Calculated properties

Q: What does r2SCAN give for Mg2Cd2HgTe5 in Imm2 (+1.6% biaxial strain in the (100) plane)?
A: The longest Hg bond length in the first coordination shell is 2.873 angstrom and the out-of-plane strain normal to (100) is -1.378 %.

Task: estimate the rSCAN result for YAgSn in #187.
Answer: density of electronic states g(E) within roughly 0.4 eV on either side of the Fermi level 0.305 states/eV per atom

Task: estimate the PBEsol result for Ga$_4$Al$_3$N$_5$P$_2$ in #8.
Answer: theoretical band gap 0.00 eV

Task: estimate the r²SCAN+rVV10 result for TiNi$_2$ in #63 (-1% [010] uniaxial strain).
Answer: energy relative to the unstrained structure 0.701 meV per atom and uniaxial stress (tension positive) -1.726 GPa

Task: estimate the r2SCAN result for CaTlAlS$_4$ in #63.
Answer: V/N 24.6 Å^3/atom

Task: estimate the HSE06 result for Ga$_2$S$_2$Te in #9 (-3% [100] uniaxial strain).
Answer: theoretical band gap 2.64 eV

Task: estimate the r²SCAN+rVV10 result for La$_4$Si$_3$GeO$_{14}$ in #6 (same cell size and shape as Y$_4$Si$_3$GeO$_{14}$).
Answer: theoretical minimum direct band gap 5.045 eV

Q: What does PET-OMat-S (machine-learned potential) give for CdSnZn$_2$Te$_4$ in #12 (remark: without LO-TO splitting)?
A: The ω$_{max}$(Γ) is 139 cm^-1.

Q: What does GAM give for MoIr$_5$ in #65 (remark: without LO-TO splitting)?
A: The ω$_{max}$(Γ) is 233 cm^-1.

Task: estimate the PBEsol result for KLiZrF$_6$ in #149.
Answer: C$_{33}$ 32.09 GPa, C$_{44}$ 12.83 GPa, Hill-averaged Poisson ratio 0.295, aggregate compressional wave velocity V$_P$ 3.807 km/s, transverse acoustic velocity v$_T$ in polycrystalline form 2.054 km/s and θ$_D$^el 270.6 K

Q: What does HLE17 give for BeZn3S4 in I-42m?
A: The electron effective mass is 0.28 m_e.

Q: What does WC give for Cu$_3$VS$_3$Se in #160 (-0.75% [11-20] uniaxial strain)?
A: The V/N is 19.7 Å^3/atom.

Q: What does r²SCAN+rVV10 give for MgBe$_3$C$_8$ in #71?
A: The ρ is 1.974 g cm⁻³, the mean distance to the closest neighbouring atom is 1.458 angstrom, the a-axis lattice constant is 4.693 angstrom, the unit-cell edge length b is 5.276 angstrom, the cell parameter along the c axis is 10.02 angstrom and the average distance from Mg to its 2 nearest neighbors is 2.021 angstrom.

Task: estimate the HSE06+D3(BJ) result for Sr$_2$CuZn in #160 (remark: without LO-TO splitting).
Answer: ω$_{max}$(Γ) 172 cm^-1

Task: estimate the HISS result for Cu2MgGeS2Te2 in Fmm2.
Answer: electron effective mass 0.40 m_e

Task: estimate the SCAN result for KTlCu$_2$Br$_2$Cl$_2$ in #5 (remark: doubtful: it includes the strain energy of another functional's geometry).
Answer: ΔE$_f$ -1.04 eV atom⁻¹

Task: estimate the HSE06 result for CsRbTe$_2$ in #26.
Answer: a-axis lattice constant 4.989 angstrom, unit-cell edge length b 6.198 angstrom, cell parameter along the c axis 11.45 angstrom, ρ 4.444 g cm⁻³, mean distance to the closest neighbouring atom 3.278 angstrom and shortest Rb–X distance (X in the first shell) 3.696 angstrom

Task: estimate the PET-MAD-S 1.6 (machine-learned potential) result for Al$_2$NP in #31 (-1% (001) biaxial strain).
Answer: energy relative to the unstrained structure 2.746 meV per atom and average in-plane stress (σ$_{xx}$ + σ$_{yy}$)/2 (tensile > 0) -3.044 GPa

Task: estimate the WC result for PbHg2ZnTe4 in R3m.
Answer: m$_h$* (harmonic average over directions) 0.442 m_e

Task: estimate the HSEsol result for magnesium acetylide in #12.
Answer: theoretical minimum direct band gap 4.788 eV

Q: What does SevenNet-l3i5 (machine-learned potential) give for SrZrO2S in P4mm?
A: The ΔE$_f$ is -2.80 eV atom⁻¹.

Task: estimate the PBEsol result for CoLi$_7$ in #139.
Answer: magnetization M 0.14 μB/atom

Task: estimate the PBEsol result for ZrV2N3 in P4/nmm.
Answer: ΔE$_f$ -1.31 eV atom⁻¹

Q: What does HSE06 give for wurtzite zinc sulfide (+1.5% shear, axes [0001] and [11-20])?
A: The theoretical minimum direct band gap is 3.444 eV.
Measurements on unstrained ZnS (2H, P63mc) find a band gap of 3.91 eV (2 K, gap at Gamma).

Q: What does HSEsol give for Ga$_5$P$_3$Se$_3$ in #25?
A: The m$_h$* (harmonic average over directions) is 0.560 m_e, the G$_{Hill}$ is 37.18 GPa, the modulus of elasticity (Hill average) is 92.93 GPa, the Hill-averaged Poisson ratio is 0.250, the aggregate compressional wave velocity V$_P$ is 4.875 km/s and the transverse acoustic velocity v$_T$ in polycrystalline form is 2.816 km/s.

Task: estimate the HSE06 result for MgAgF$_4$ in #140.
Answer: ΔE$_f$ -2.19 eV atom⁻¹

Q: What does SevenNet-0 (machine-learned potential) give for SrCaCdGa in #216?
A: The G$_{Hill}$ is 10.39 GPa, the modulus of elasticity (Hill average) is 27.96 GPa, the C$_{11}$ is 43.43 GPa, the C$_{12}$ is 23.56 GPa, the C$_{44}$ is 10.70 GPa and the Hill-averaged Poisson ratio is 0.346.

Task: estimate the r2SCAN result for Ag2CuAsTe4 in I-4 (-1% biaxial strain in the (110) plane).
Answer: wavenumber of the lowest-lying optical phonon at the Brillouin zone centre (negative if imaginary) 20.10 cm^-1

Q: What does HSE06 give for Al$_5$InAs$_6$ in #162?
A: The density of electronic states g(E) within roughly 0.4 eV on either side of the Fermi level is 0.246 states/eV per atom.

Q: What does PBEsol give for H-phase Ti$_2$AlN (+1% [1-100] uniaxial strain)?
A: The V/N is 12.9 Å^3/atom.

Task: estimate the PBEsol+DMFT result for TiAu$_2$ in #139.
Answer: largest lasting magnetic moment of any d shell in the paramagnetic regime 0.415 μ_B, largest instantaneous d-electron local moment 1.686 μ_B and mass enhancement factor 1.475

Task: estimate the r2SCAN result for Pb2CdSnS4 in R3m.
Answer: m$_h$* (harmonic average over directions) 0.307 m_e